First-principles data

Task: estimate the strained cells' levels (r2SCAN, without spin-orbit coupling) result for tetragonal KAlTe2 in I4/mcm, tetragonal.
Answer: deformation potential E_def of the valence band 1.0 eV

Task: estimate the strained cells' levels (r2SCAN, without spin-orbit coupling) result for tetragonal CdAl4Sb4S in I-4, tetragonal (temperature: 600, bands: hse06, carriers: holes, doping: 19).
Answer: deformation potential E_def of the valence band 1.5 eV

Q: What does strained cells' levels (r2SCAN, without spin-orbit coupling) give for tetradymite-type Sb2Te2S in R-3m (temperature: 600, bands: hse06, carriers: holes, doping: 19)?
A: The deformation potential E_def of the valence band is 4.9 eV.

Task: estimate the strained cells' levels (r2SCAN, without spin-orbit coupling) result for monoclinic Cu2Al2Se3S in C2, monoclinic.
Answer: deformation potential E_def of the valence band 0.7 eV